Simulation summary

Within r2SCAN meta-GGA, 15R-SiC is found to have an energy of formation of -0.30 eV per atom. Experiment gives it a formation enthalpy of -65.6 kJ/mol, or -0.34 eV/atom (15R, 298 K).
orthorhombic AlAs (No. 55) was studied in r2SCAN+rVV10, where its energy of formation equals -0.56 eV per atom. Measurements on AlAs (zincblende, F-43m) find a formation enthalpy of -116.3 kJ/mol (300 K).
TaCu3Po4 (P-43m) was studied in r2SCAN meta-GGA, where its energy of formation equals -0.07 eV per atom.
Within r2SCAN meta-GGA, cubic Zr7Co4As8 (No. 216) is found to have an energy of formation of -0.94 eV per atom.
Within r2SCAN+rVV10, Ba7Hf4O13(O2)2 (C2/c) is found to have an energy of formation of -3.33 eV per atom.
orthorhombic Ca3In2P4 (No. 58) was studied in r2SCAN meta-GGA, where its energy of formation equals -1.01 eV per atom.
Na3Ba4SiO (I4/mcm) was studied in r2SCAN+rVV10, where its energy of formation equals -0.72 eV per atom.
Within r2SCAN meta-GGA, tetragonal Mn2RhAg (No. 123) is found to have an energy of formation of -0.27 eV per atom.